PtHfSe$_{4}$ [P2/m, #10] | DFT-LDA (remark: doubtful: the gap is so narrow that the bands may be crossed or inverted) | calculated band gap: 0.07 eV